| Formula | System | Method | Remark | Result |
|---|---|---|---|---|
| α-cristobalite SiO2(101), single-silanol coverage 4.9 OH/nm² | one impact of a neutral 25 eV Ar atom, normally incident, aimed 0.60 Å from H at height 0.1 Å and 1.31 Å from O at depth 0.3 Å, substrate temperature 0 K, depths relative to the highest substrate atom, negative above it | r²SCAN molecular dynamics | the total energy wasn't well conserved; one trajectory, not a mean | kinetic energy of the projectile at t = 33.9 fs 12.51 eV; kinetic energy of the projectile at t = 42.4 fs 9.48 eV; kinetic energy of the projectile at t = 63.4 fs 5.91 eV; kinetic energy of the projectile at t = 94.3 fs 2.37 eV; kinetic energy of the projectile at t = 137.4 fs 0.50 eV; kinetic energy of the projectile at t = 218 fs 0.06 eV |
| Mo(110) with a (2×1) half-layer of O in threefold hollows | band of the bend of OH bonded to three Mo (mixed with the Mo-O stretch of OH bonded to three Mo; the lower in wavenumber of 2 such; one mode per cell) at the reacting site after the step H2O → OH* + H* (H2O dissociates at a bond to H), simulation cell of 1.1 nm² | rev-vdW-DF2 | such values missed their lab check in r2SCAN+rVV10; the product may have lower forms | harmonic vibrational wavenumber ν̃ 589 cm-1 |
| a single Mn adatom at a B step (with a triangular microfacet) of Ru(0001) | - | transition-state theory on PBEsol | the same calculation in r2SCAN+rVV10 missed its lab check on barriers; the search for paths was incomplete; a saddle lies slightly off the traced path | k_hop,down per path (T = 25 °C) 14 s⁻¹; k_hop,down per path (T = 100 °C) 2600 s⁻¹; k_hop,down per path (T = 250 °C) 960000 s⁻¹; k_hop,down per path (T = 400 °C) 2.6e+07 s⁻¹ |
| a-InGaZnO (In:Ga:Zn = 2:1:1) | O atom (bonded to 2 In and 2 Ga; 2.57 Å from the defect) at an O vacancy with one H 2.1 Å away (charge -1; as H on metal; the missing O was bonded to 2 Ga and 1 Zn; the metals nearest to the vacant site are Ga at 1.6 Å, Zn at 1.9 Å, Ga at 1.9 Å, Ga at 2.7 Å and Zn at 3.4 Å) | LAK on r²SCAN geometries | such values missed their lab check; a learned potential made the glass; it may ionize in a larger cell; metals trap two of the electrons, and in HSE06 such forms are almost never as stable as charge +1 | C_Q (e²qQ/h) of ¹⁷O -2.20 MHz |
| interstitial H near the interface of SiO2 on relaxed Si0.25Ge0.75(001) | in the Si0.25Ge0.75, 1.8 Å from interface 2, relaxed at charge +1 with bonds to 1 Ge + 1 Si and at charge -1 with bonds to 1 Si | TASK | one site in one model; one charge is only metastable; the same calculation in HSE06 missed its lab check | Et − Ev (+1/-1), Si0.25Ge0.75 -0.02 eV; Et − Ev (0/-1), Si0.25Ge0.75 -0.04 eV |
| S solute at the Σ9 (114)[1-10] STGB in fcc Rh | sitting substitutionally on Rh positions, solute excess counted as 3.26 solute atoms per nm² | r²SCAN + Landauer transport | this method missed its lab check on pure metals' clean boundaries; the solute changed the boundary's structure; may not be converged | ΔRA relative to the clean boundary 0.133 fΩ m²; area-specific resistance 0.542 fΩ m²; average electron reflection coefficient 56.2 %; Landauer conductance per unit cross-sectional area 1.037 ×10¹⁵ S/m² |
| SiH3NMe2 on the bare IrO2(110) surface | adsorbed as the whole molecule, 0.83 per square nanometre | r²SCAN+rVV10 | this method missed its lab check; partly dissociated, with a bond stretched by over 18%; the thin slab distorts; at best metastable, as a reacted form is lower in r2SCAN+rVV10 | adsorption energy (negative if bound) -3.37 eV |
| pseudomorphic Si0.5Ge0.5 layer on the Si(001) substrate | Ge atom (bonded to 2 Si at 2.41 to 2.49 Å and 1 Ge at 2.47 Å; 2.0 Å from the defect's centre; 6.2 Å into the Si0.5Ge0.5 from the interface) at a Ge vacancy (charge -1; spin moment 1 μB; 4.9 Å into the Si0.5Ge0.5 from the interface) in a stack | HSE06 ΔSCF | atoms' shifts narrowly missed their lab check; one small model of the interface; the mean of any spin-split line | Ge 2p binding energy shift with respect to the same atom without the defect -0.82 eV |